Calculated properties

silanol-terminated SiO$_{2}$ (α-cristobalite, (101) face) with 4.9 single ≡Si–OH sites per nm², C atom (bonded to 3 H and N; one of 6 alike) of intact adsorbed Al(NMe2)3, at a coverage of 0.61/nm²; r²SCAN ΔSCF on r²SCAN+rVV10 geometries (remark: its lab check passed, but had no case like this; at best metastable, as a reacted form is lower); C 1s core ionization energy (relative to the vacuum level of the surface with no adsorbate, calibrated using one experimental peak) 290.84 eV
amorphous InGaZnO4 (cooled at 270 K/ps), In atom (neighbours O at 2.02, 2.06, 2.09 and 2.10 Å; nearest metal In at 3.08 Å; 2.66 Å from the defect) at an O vacancy (charge +1; the missing O was bonded to 1 In and 2 Zn; nearest metals Zn at 1.9 Å, Zn at 2.0 Å, In at 2.7 Å, Ga at 3.6 Å and Zn at 3.6 Å); HSE06 on r²SCAN geometries (remark: a learned potential made the glass; this form is never the stable one in HSE06); atomic s spin population ρ$_{s}$ in the PAW sphere 0.002 electrons; atomic p spin population (PAW sphere) 0.001 electrons; l = 2 spin population in the atom's PAW augmentation sphere 0.001 electrons